orthorhombic CoCu7 (space group Fmmm)
functional: MACE-MPA-0 (machine-learned potential)
heat of formation: 0.08 eV/atom

hexagonal Ga2GeRb2Si (space group P-6m2), +1% biaxial strain in the (0001) plane
functional: BEEF-vdW
remark: without LO-TO splitting
maximum zone-center phonon frequency (no LO-TO splitting): 300 1/cm

YRhPdIn (space group F-43m)
functional: DFT (r2SCAN)
calculated band gap: 0.00 eV

hexagonal C2GeMgMo4 (space group P-6m2)
functional: PET-MAD-S 1.6 (machine-learned potential)
K_0: 139 GPa